Computed values

SiHCl3 on rutile SnO2(110) with a fluorinated surface of 4.7 terminal and 4.7 bridging F per nm², coverage 0.78 per nm², reacted: split into SiF2Cl2 (with F2 from the surface, unbound) and HCl (unbound), 1 Si-H and 1 Si-Cl bonds opened and 1 Cl-H bond formed by rev-vdW-DF2//r2SCAN+rVV10 (remark: not checked against measurements; electrons probably enter the slab's conduction band, so it's sensitive to the cell and method; depends on the slab's thickness; other products may be lower) => reactive adsorption energy from the gas (negative if exothermic) -1.85 eV